DFT (r2SCAN) gives Cd3ZnCa4Ba4 [No. 8] a mean interatomic distance between zinc and its 2 nearest neighbouring atoms of 2.809 Å and a mean interatomic distance between cadmium and its 2 nearest neighbouring atoms of 2.926 Å.
DFT (r2SCAN) gives ZnAl5Y4 [No. 38] a mean interatomic distance between zinc and its 2 nearest neighbouring atoms of 2.581 Å.
DFT (r2SCAN) predicts that CuZnBa4H12 [No. 65] has a mean interatomic distance between zinc and its 2 nearest neighbouring atoms of 1.650 Å.